Computed values

With DFT (r2SCAN), we obtain for ScWV4 [F-43m] (remark: doubtful: the average over energy may be far from the value at the Fermi level itself, and can even change the other way) a density of states within about 0.2 eV of the Fermi energy of 1.897 states/eV per atom.

Calculations on GaInNAs [No. 6] with WC yield a density of states within about 0.2 eV of the Fermi energy of 0.163 states/eV per atom.

With DFT-PBEsol, we obtain for Co3CuAl4 [P4/mmm] a density of states within about 0.2 eV of the Fermi energy of 0.390 states/eV per atom, a Hill shear modulus of 107.5 GPa, a VRH Young's modulus of 267.7 GPa, an elastic stiffness c11 of 288.1 GPa, an elastic stiffness c12 of 119.9 GPa and an elastic stiffness c13 of 128.0 GPa.

Calculations on Al3Co4Ge [No. 123] with hybrid DFT (HSE06) yield a density of states within about 0.2 eV of the Fermi energy of 0.261 states/eV per atom, a near-E_F spin polarization of 9.32 % and a maximum site-projected spin moment of 0.976 Bohr magnetons.

With SCAN+rVV10, we obtain for Zr3FeO [Pm-3m] (remark: not the ground state) a density of states within about 0.2 eV of the Fermi energy of 0.861 states/eV per atom, a near-E_F spin polarization of -41.65 % and a maximum site-projected spin moment of 2.921 Bohr magnetons.

With LDA (VWN), we obtain for InEr3N [No. 221] a density of states within about 0.2 eV of the Fermi energy of 7.295 states/eV per atom, a near-E_F spin polarization of -95.18 % and a maximum site-projected spin moment of 2.520 Bohr magnetons.

With DFT (LDA), we obtain for VIr2Rh [P4/mmm] (-1% biaxial strain in the (110) plane) a density of states within about 0.2 eV of the Fermi energy of 0.532 states/eV per atom, an average Fermi velocity of 5.006 10⁵ m/s, a ΔE vs. the undeformed cell of 6.625 meV atom⁻¹ and a mean in-plane normal stress in the tension-positive convention of -7.971 GPa.

With rVV10+U, we obtain for InZnTi4N2 [No. 187] a density of states within about 0.2 eV of the Fermi energy of 0.488 states/eV per atom.

With BEEF-vdW, we obtain for RuTi3 [No. 225] a density of states within about 0.2 eV of the Fermi energy of 1.266 states/eV per atom, an average Fermi velocity of 2.961 10⁵ m/s, a near-E_F spin polarization of -15.80 %, a maximum site-projected spin moment of 1.061 Bohr magnetons, an isotropically averaged Drude plasma energy of 5.050 eV and a direction-averaged resistivity scaling figure of merit (ρ_0λ) of 8.477 10⁻¹⁶ Ω m².

With DFT-PBEsol, we obtain for Al2Ag2Mg [No. 12] (+2.4% (001) biaxial strain) a density of states within about 0.2 eV of the Fermi energy of 0.239 states/eV per atom and a mean in-plane normal stress in the tension-positive convention of 2.165 GPa.

With PBEsol+SOC, we obtain for SnWS2Se2 [No. 164] (cell parameters taken from VSnS2Se2) a density of states within about 0.2 eV of the Fermi energy of 0.256 states/eV per atom.

Calculations on Y3As2Bi [No. 164] with r2SCAN+D3(BJ)-ATM yield a density of states within about 0.2 eV of the Fermi energy of 0.161 states/eV per atom.

With LDA (VWN), we obtain for PtIrTi4 [No. 123] a density of states within about 0.2 eV of the Fermi energy of 0.559 states/eV per atom.

With DFT (r2SCAN), we obtain for Sn5Ge2Si3 [No. 160] a density of states within about 0.2 eV of the Fermi energy of 0.120 states/eV per atom.

Calculations on Zr3NiO [Cmcm] (+1.5% biaxial strain in the (010) plane, other dimensions held) with DFT (LDA) yield a density of states within about 0.2 eV of the Fermi energy of 0.704 states/eV per atom.

With WC, we obtain for Cu2AgPt [No. 99] (cell parameters taken from NiAgCu2) a density of states within about 0.2 eV of the Fermi energy of 0.338 states/eV per atom and an average Fermi velocity of 8.129 10⁵ m/s.

Calculations on ZnAu [No. 198] with HSE12 (remark: doubtful: the k-mesh, or the interpolation on it, may be too coarse) yield a density of states within about 0.2 eV of the Fermi energy of 0.190 states/eV per atom.

With DFT-PBEsol, we obtain for YHfZr2N [P4/mmm] a density of states within about 0.2 eV of the Fermi energy of 0.971 states/eV per atom, a Hill shear modulus of 61.35 GPa, a VRH Young's modulus of 157.9 GPa, an elastic stiffness c11 of 175.2 GPa, an elastic stiffness c12 of 91.55 GPa and an elastic stiffness c13 of 94.42 GPa.

Calculations on Mo3Si2 [No. 127] with rMS-RPBEl yield a density of states within about 0.2 eV of the Fermi energy of 0.578 states/eV per atom.

With DFT-PBEsol, we obtain for SnIrSc [No. 216] a density of states within about 0.2 eV of the Fermi energy of 1.145 states/eV per atom, an average Fermi velocity of 3.215 10⁵ m/s, a Hill shear modulus of 37.97 GPa, a VRH Young's modulus of 103.7 GPa, an elastic stiffness c11 of 191.1 GPa and an elastic stiffness c12 of 96.21 GPa.

With DFT (r2SCAN), we obtain for CuIr2Nb [No. 123] a density of states within about 0.2 eV of the Fermi energy of 0.230 states/eV per atom and an average Fermi velocity of 5.485 10⁵ m/s.

Calculations on NiNbTa [No. 46] with DFT (r2SCAN) yield a density of states within about 0.2 eV of the Fermi energy of 0.994 states/eV per atom, an isotropically averaged Drude plasma energy of 3.796 eV and a direction-averaged resistivity scaling figure of merit (ρ_0λ) of 10.64 10⁻¹⁶ Ω m².

With AM05, we obtain for LuRh2PtB [P4/mmm] a density of states within about 0.2 eV of the Fermi energy of 0.058 states/eV per atom.

Calculations on ReTiS3Se [No. 156] with optB88-vdW yield a density of states within about 0.2 eV of the Fermi energy of 0.708 states/eV per atom, a near-E_F spin polarization of 36.37 % and a maximum site-projected spin moment of 0.327 Bohr magnetons.

With DFT (r2SCAN), we obtain for TaHfNbC3 [No. 44] a density of states within about 0.2 eV of the Fermi energy of 0.280 states/eV per atom, an isotropically averaged Drude plasma energy of 6.350 eV and a direction-averaged resistivity scaling figure of merit (ρ_0λ) of 10.13 10⁻¹⁶ Ω m².

With DFT-PBEsol, we obtain for In2BNP2 [No. 8] (-2.25% [001] uniaxial strain, lateral dimensions fixed) a density of states within about 0.2 eV of the Fermi energy of 0.054 states/eV per atom, a ΔE vs. the undeformed cell of 4.581 meV atom⁻¹ and an axial stress under uniaxial loading (tensile positive) of -3.955 GPa.

With DFT-PBEsol, we obtain for NiCaN [No. 131] a density of states within about 0.2 eV of the Fermi energy of 0.457 states/eV per atom, an isotropically averaged Drude plasma energy of 3.994 eV, an unscreened plasma energy in the basal plane of 4.846 eV, a direction-averaged resistivity scaling figure of merit (ρ_0λ) of 14.00 10⁻¹⁶ Ω m² and a basal-plane ρλ of 9.505 10⁻¹⁶ Ω m².

With r2SCAN+rVV10, we obtain for NbBrCl [No. 156] a density of states within about 0.2 eV of the Fermi energy of 0.437 states/eV per atom and an average Fermi velocity of 5.407 10⁵ m/s.

Calculations on CrB-type YSi [Cmcm] with hybrid DFT (HSE06) yield a density of states within about 0.2 eV of the Fermi energy of 0.420 states/eV per atom and an average Fermi velocity of 5.525 10⁵ m/s.

With LAK, we obtain for CaF2-type CoSi2 (+1% (001) biaxial strain) a density of states within about 0.2 eV of the Fermi energy of 0.333 states/eV per atom, an average Fermi velocity of 7.616 10⁵ m/s, a ΔE vs. the undeformed cell of 1.171 meV atom⁻¹ and a mean in-plane normal stress in the tension-positive convention of 1.859 GPa.

With DFT (LDA), we obtain for Au2BaBP [No. 107] a density of states within about 0.2 eV of the Fermi energy of 0.295 states/eV per atom.

With r2SCAN+D3(BJ), we obtain for AuSr6N [No. 12] a density of states within about 0.2 eV of the Fermi energy of 0.696 states/eV per atom.